Calculated properties

wurtzite GaN, N-on-Ga antisite defect (N_Ga), charge -1, spin 1/2, about Cs symmetry, nucleus: Ga with 4 N at 1.86 to 1.97 Å, 3.45 Å from the atom with the most spin / PBEsol on HSE06 geometries (remark: the isotropic part lacks core polarization) / gallium-69 contact hyperfine constant -12.4 MHz / dipolar hyperfine coupling T(⁶⁹Ga) (A∥ = A_iso + 2T) 0.97 MHz